First-principles data

According to HSE, the H_{i}–Fe_{Ga} pair in alpha-gallium nitride (global-minimum configuration found for each charge state) (remark: not checked against measurements) has a (+1/0) thermodynamic transition level above the valence band edge of 1.40 eV, a pressure coefficient of the (+1/0) transition level relative to the valence band maximum of 3 meV/GPa and a pressure coefficient of the energy separation from the (+1/0) level up to the CBM of 36 meV/GPa.
According to HSE, a Hg_{Al} center in α-alumina (total magnetization (μB): 1 for q = -2, 0 for q = -3) has a (-2/-3) thermodynamic transition level above the valence band edge of 7.40 eV and a (-2/-3) thermodynamic transition level below the conduction band edge of 0.72 eV.
At the r²SCAN+rVV10 level, wurtzite GaN with 4.17% Ca and 4.17% Ge on the cation sublattice (zero stress, single Ga44Ca2Ge2N48 SQS, monodomain state) (remark: this method missed its lab check) shows a piezo coefficient d33 of 3.1 pm/V, a piezo coefficient d31 of -1.6 pm/V, a piezo coefficient d15 of -3.6 pm/V and a d33,f of a substrate-clamped film along the c axis of 2.20 pm/V.
At the rev-vdW-DF2//r²SCAN+rVV10 level, the etch step *RuO + *F → RuOF(g) (the Ru is an adatom, and takes F from the terrace) on Ru(10-10) with 4.4 F per nm² on its terrace (0.92 nm² cell) (remark: not checked against measurements; its electronic state is in doubt; r2SCAN+rVV10's magnetism here may be an artefact; the saddle may be that of another motion) shows a ΔE‡ of 0.11 eV and a reverse activation barrier relative to the adsorbed products of 0.03 eV.
At the HSE06 on r²SCAN+rVV10 geometries level, a perovskite BaTiO3/CaTiO3 (111) superlattice (alternating layers 1 and 1 cation planes thick, mechanically free) (remark: not checked against measurements) shows an energy with respect to 0.5 BaTiO3 + 0.5 CaTiO3 in their perovskite phases of 207.4 meV per formula unit.
According to r²SCAN, Sn on Hf's site next to Y on Hf's site in monoclinic HfO2 (P21/c) (charge -1) (remark: such values missed their lab check) has an initial-state O 1s core-level binding energy shift relative to the pristine crystal for an atom 4.2 Å from the defect center of -0.44 eV.
At the ωB97X-D3(BJ) level, the gas-phase abstraction Sc(N(CH3)2)3 + O → Sc(CH3NCH2)(N(CH3)2)2 + OH shows a S(products) − S(reactants) at 298 K and 1 bar of 36.7 J/(mol K) and a ZPE correction to ΔH_rxn of -12.0 kJ mol⁻¹.
According to rev-vdW-DF2, substitutional Ta at the Ti site 2.8 Å below the Si/Ti-terminated C54-TiSi2(131) surface (axes chosen so that a < b < c) has a vertical offset of Ta above the highest atoms of the clean substrate of -2.82 Å, a shift of Ta from its lattice site of 0.00 Å, a distance between Ta and the closest Si atom of 2.59 Å, a distance between Ta and the closest Ti atom of 3.11 Å, a q_Bader(Ta) of 0.74 e and a maximum displacement of the host atoms of 0.05 Å.
At the RPBE//rev-vdW-DF2 level, CH3CH2OH* on C6H6-precovered Mo(110), 1.7 C6H6 nm⁻² (simulation cell of 1.75 nm² in the surface plane) (remark: the same calculation in rev-vdW-DF2 missed its lab check on clean surfaces; the clean surface's cell may differ in width) shows a ΔΔE_ads vs. clean surface (positive = weaker binding) of 0.36 eV.
According to HSE06 ΔSCF on r²SCAN+rVV10 geometries, a C atom (bonded to H, 2 C and Zr; one of 2 alike) of intact adsorbed ZrCp(NMe2)3 on hydroxylated monoclinic ZrO2 (-111) facet with 4.5 μ-OH groups per nm² (adsorbed at a surface density of 0.75 × 10¹⁴ per cm²) (remark: its lab check passed, but had no case like this; partly dissociated, with a bond stretched by over 18%; a bond of the surface opens) has a binding energy E_b of the carbon 1s level with respect to the vacuum level of the surface without adsorbates (calibrated to one measured line) of 288.32 eV.
At the r²SCAN+rVV10 level, Sn-alloyed polar Pca2₁ ZrO2 with Sn on 6.25% of cation sites ((111) film, equibiaxial strain -2%, one SQS realization, cell contents Zr30Sn2O64) shows an effective coordination number of tin of 6.7, an average bond length l_av of Sn of 2.111 Å, an effective coordination number of zirconium of 6.8, an average bond length l_av of Zr of 2.133 Å, an effective coordination number of oxygen of 3.4 and an average bond length l_av of O of 2.130 Å.
At the r²SCAN+rVV10 level, one Cs atom on free-standing monolayer 1H-WSe2 with two neighbouring empty Se columns (where it lands) (remark: this method missed its lab check) shows a magnitude of z relative to the sheet midplane of 3.76 Å.
According to rev-vdW-DF2, an ordered monolayer of the thiol C11H25NS (R-SH → RS* + ½ H2, R = 11-aminoundecyl) on adsorbate-free Ir(111) surface (coverage 3.93 molecules nm⁻², 1 per surface cell) (remark: this kind of calculation missed its lab check; such changes were mostly too negative) has a ΔWF upon coating of -2.93 eV.
At the optB88-vdW//rev-vdW-DF2 level, the reaction Hf(CH3O)(MeCp)2(CH3)* → Hf(CH3O)(MeCp)2(CH2)* + H* on Si-terminated HfSi(210) (axes b < c < a) (remark: the same calculation in rev-vdW-DF2 missed its lab check) shows an E_TS − E_IS, with the adsorbed reactant as initial state of 1.38 eV and a transition-state level on the energy profile, with the gas-phase reactant as zero of -0.67 eV.
According to HSE06 ΔSCF, an O atom (bonded to 1 C at 1.52 Å and 2 Si at 1.83 to 1.91 Å; 4.5 Å from the defect's centre; 1.0 Å into the amorphous SiO2 from the interface) at an O vacancy (charge +2; 0.3 Å into the amorphous SiO2 from the interface) in a stack of 4H-SiC(1-100)/SiO2 interface structure (remark: atoms' shifts narrowly missed their lab check; one small model of the interface) has a ΔBE(O 1s) vs. the interior mean of defect-free amorphous SiO2 of 2.32 eV.
According to DD-PBE0 on HSE06 geometries, Hg on Si's site in 4H-SiC (P63mc) (4H polytype, charge +1, spin 3/2, on the hexagonal site of Si, about C3v symmetry) has a net unpaired spin on all carbon atoms combined of 2.51 electrons, a net unpaired spin on all mercury atoms combined of 0.30 electrons and a net unpaired spin on all silicon atoms combined of 0.19 electrons.
At the HSE level, the Co_{i}–Zn_{Si} pair in diamond cubic silicon (charge 0, spin 1/2, about Cs symmetry, nucleus: Si with 4 Si at 2.33 to 2.39 Å and 1 Co at 2.46 Å, 2.46 Å from the atom with the most spin) (remark: the ground state is unsure; may be spin-contaminated; the isotropic part lacks core polarization) shows a ²⁹Si Fermi contact term of -21.8 MHz and an A_dip(²⁹Si) (A∥ = A_iso + 2A_dip) of 2.61 MHz.
At the HSE06-D3(BJ)//r²SCAN+rVV10 level, the reaction CH3* + H* → CH4(g) (recombinative desorption) at two neighbouring top atoms (Ge-CH3 and Sn-H) on otherwise hydrogen-covered germanium (111) surface (1.25 nm² slab cell) (remark: r2SCAN+rVV10 missed its lab check on barriers) shows a forward reaction barrier, E_a,fwd of 2.42 eV and an E_a,rev (from adsorbed products) of 1.69 eV.
According to RPBE on r²SCAN geometries, an extra Na atom in amorphous Ti38B25N37 (relaxed from the largest voids, mean over sites) (remark: the same calculation in r2SCAN missed its lab check; a learned potential made the glass; other atoms move most in some hops; single hops understate the barrier to diffusion) has a lowest single-hop migration barrier of 1.88 eV and an E_sol at the TS of the minimum-barrier hop (vs. bulk Na) of 2.53 eV.
At the HSE06 ΔSCF on r²SCAN geometries level, an In atom (neighbours O at 2.11, 2.12, 2.14 and 2.19 Å; H at 1.82 Å; nearest metal Zn at 2.95 Å; 1.82 Å from the defect) at interstitial H (charge -1; as H on metal; nearest metals In at 1.8 Å, Zn at 2.0 Å, Ga at 2.7 Å, In at 2.8 Å and Zn at 2.9 Å) in a-In–Ga–Zn–O with cation ratio In:Ga:Zn = 3:1:2 (remark: not checked against measurements; a learned potential made the glass; usually not the lowest form at this charge; includes a lasting rearrangement of the glass; without the cell's charged background, about 0.2 eV higher per unit of positive charge) shows an In 3d BE shift vs. mean In BE of the defect-free film of -0.12 eV.
At the r²SCAN level, cubic NiAl (nickel monoaluminide) (Pm-3m, no. 221) (under (112)[11-1] shear, all other stress components relaxed) (remark: not checked against measurements; approximate; only a few wavevectors were tested) shows an ideal strength (true stress, limited by phonon instability) of 10.0 GPa and an engineering shear strain at the onset of instability of 13.8 %.
At the PBEsol (partly with r²SCAN force constants) + T-matrix level, Co on Al's site in wurtzite AlN (P63mc) (charge -1, 3 unpaired electrons) (remark: not checked against measurements; the defect's scattering is probably a little low; a charged defect's resonance can depend on the cell's size; leaves out scattering by the defect's spin or reorientation) shows a frequency of the lowest phonon-scattering resonance, sharp or broad, determined from scattering phase shifts of 4.5 THz.
At the r²SCAN level, diffusion of the Sn_{Au}-V_{Au} complex in fcc gold (path: the lowest for long-range travel) (remark: a rival form or path lies close; the same calculation in PBEsol missed its lab check) shows a lowest principal value of the elastic dipole difference, saddle point minus orientation-averaged ground state (positive = expansive) of 1.0 eV, a middle eigenvalue of ΔP = P_saddle − ⟨P_ground state⟩, with ⟨ ⟩ the average over orientations (positive for lattice expansion) of 2.0 eV and a largest eigenvalue of ΔP_ij = P_ij(saddle) − ⟨P_ij(ground state)⟩ averaged over orientations (positive for lattice expansion) of 5.4 eV.
At the r²SCAN with HSE06 band edges level, a Cr_{Mg} center in orthorhombic MgZnO2 (Pmc21, no. 26) (ordered alloy, chemical potentials referenced to the elemental phases) (remark: not checked against measurements) shows an E_form (E_F at midgap) of 1.39 eV and a lowest-formation-energy charge state at midgap of 2 e.